| Compound | Symmetry | Case | Theory | Remark | Result |
|---|---|---|---|---|---|
| ZnPt5P | P4/mmm, tetragonal | after r2SCAN structural relaxation | GGA-PBEsol | - | mean Fermi velocity vF 5.35 ×10⁵ m/s |
| low-density a-InGaZnO4 (ρ = 5.53 g/cm³) | - | Ga atom (bonded to 4 O at 1.79 to 1.87 Å), sample 3, generated by quenching, no defect introduced | LAK on r²SCAN geometries | such values missed their lab check; a learned potential made the glass | ⁷¹Ga quadrupole coupling constant (C_Q) -16.9 MHz |
| gaseous MoO2(NMe2)⁻ | - | singlet, anion of: (dimethylamido)dioxomolybdenum | r²SCAN-D4//ωB97X-D3(BJ) | - | Eel(S = 1) − Eel(S = 0) 0.26 eV |
| the gas-phase dissociative electron attachment e⁻ + CH2FCl → CHFCl⁻ + H | - | - | CCSD(T)//ωB97X-D3(BJ) | not checked against measurements | Eth (thermochemical, 0 K) 3.06 eV |
| gaseous H2CN⁻ | - | singlet, anion of: methaniminyl radical | ωB97X-D3(BJ) | - | bond length r(C-H) 1.143 angstrom; C–N distance 1.241 angstrom |
| gas-phase dissociative electron attachment e⁻ + InCl2(OMe) → InCl2⁻ + OCH3 | - | - | ωB97M-V//ωB97X-D3(BJ) | not checked against measurements | Eth (thermochemical, 0 K) -0.47 eV |
| dimerized Si(100)-(2×1) with one terminal Si-F bond per dimer atom | - | etch step F2(g) → F (on a further Si and a further Si) + F (on a further Si), with the surface's Si-Si parted (the first reaction of F2 near the Si-O back bond of (*O)2(*SiF)SiF; O inserted in two of its back bonds), 1.18 nm² surface cell | transition-state theory on HSE06-D3(BJ)//r²SCAN+rVV10 | r2SCAN+rVV10 missed its lab check on barriers; another bond may react more easily; the saddle may be that of another motion | log10 reaction rate (s⁻¹ per free site, from gas, 1 Torr, 25 °C) 3.0; log10 reaction rate (s⁻¹ per free site, from gas, 1 Torr, 250 °C) 3.3; log10 reaction rate (s⁻¹ per free site, from gas, 1 Torr, 600 °C) 3.6 |
| gas-phase addition Ta((CH3)3CN)(N(CH3)2)3 + HI → Ta((CH3)3CNH)(N(CH3)2)3I | - | - | ωB97M-V//ωB97X-D3(BJ) | not checked against measurements | ΔH_rxn at 298 K -145.3 kJ mol⁻¹; reaction Gibbs free energy (T = 100 °C, p = 1 bar) -87.6 kJ mol⁻¹; reaction Gibbs free energy (T = 200 °C, p = 1 bar) -72.1 kJ mol⁻¹; reaction Gibbs free energy (T = 300 °C, p = 1 bar) -56.7 kJ mol⁻¹; reaction Gibbs free energy (T = 400 °C, p = 1 bar) -41.3 kJ mol⁻¹ |
| non-crystalline In–Ga–Zn oxide with [In]:[Ga]:[Zn] = 3:1:2 | - | O atom (neighbours Zn at 1.83 Å (which has 3 O), In at 2.09 Å (5 O), In at 2.11 Å (6 O); 2.98 Å from the defect) at an O vacancy (charge +2; the missing O was bonded to 2 In and 2 Zn; nearest metals Zn at 1.9 Å, In at 2.2 Å, In at 2.3 Å, Zn at 2.5 Å and In at 3.6 Å), 1 eV broadening, energies calibrated against the measured ZnO peak | LAK with a full core hole on r²SCAN geometries | not checked against measurements; a learned potential made the glass | maximum cross-section σ_max of the 1st of 5 O K-edge absorption peaks 1.11 Mb; oxygen K-edge photoabsorption cross section at peak 2 of 5 0.50 Mb; maximum cross-section of the 3rd of 5 peaks in the O K-edge absorption spectrum 0.52 Mb; O K-edge NEXAFS peak height (absolute cross section, 4th of 5 peaks) 0.45 Mb; O K-edge NEXAFS peak height (absolute cross section, 5th of 5 peaks) 0.44 Mb |
| non-crystalline In–Ga–Zn oxide with [In]:[Ga]:[Zn] = 10:1:1 | - | Zn atom (neighbours O at 1.91, 1.92, 2.01 and 2.04 Å; nearest metal In at 3.06 Å), sample 4, generated by quenching, no defect introduced | HSE06 ΔSCF on r²SCAN geometries | not checked against measurements; a learned potential made the glass | Zn 2p core-level binding energy shift relative to the Zn average in the defect-free film -0.03 eV |
| Al(CH3)F2 on the γ-TiAl(110) surface terminated by Al | - | - | rev-vdW-DF2 | this method missed its lab check | adsorption energy E_ads (negative = bound) -1.89 eV; E_f (vs. Al(s), CH4(g), HF(g), H2(g)) -3.94 eV |
| gaseous SbOBr | - | name: bromooxoantimony | PBE0-D3(BJ)//ωB97X-D3(BJ) | not checked against measurements | first vertical ionization energy 9.93 eV; adiabatic ionization energy 9.64 eV; EA_vert 1.81 eV; AEA 2.05 eV; VDE (anion) 2.17 eV |
| hydrogen substituting for oxygen at the 180-degree domain wall on (21-30) in wurtzite ZnO | - | stepped IDB* (a kink each 2½ cells), propagating through movement of those kinks, net defect charge +1, one defect in each 89 Å² of wall | r²SCAN+rVV10 | not checked against measurements; uncorrected for its images' field, which can attract the wall | activation energy for the domain wall to step through the defect (easier direction) 0.251 eV; domain-wall step barrier through the defect, harder direction 0.252 eV; overall migration barrier of the domain wall past the defect in the easier direction 0.764 eV; overall DW propagation barrier across the defect site (harder direction) 0.777 eV |
| gas-phase reaction WMe6 → WMe5 + Me | - | - | r²SCAN-D4//PBE0-D3(BJ) | - | bond dissociation enthalpy (BDE) at 298 K 140.3 kJ mol⁻¹ |
| single Y atom on defective monolayer h-BN (free-standing, single N vacancy) | - | - | r²SCAN+rVV10 | this method missed its lab check; a lower path may be missing | relative energy of the permeation transition state (reference: isolated atom) 0.99 eV; saddle-point energy for Y permeation through the sheet, relative to bulk Y 5.33 eV; energy at the top of the pass-through path measured from the adatom state on the pristine monolayer 1.61 eV |
| gas-phase EI fragmentation pathway CoBr(CO) + e⁻ → Co(CO) + Br⁺ + 2e⁻ | - | - | B2GP-PLYP-D3(BJ)//ωB97X-D3(BJ) | not checked against measurements | Eth (thermochemical, 0 K) 16.02 eV |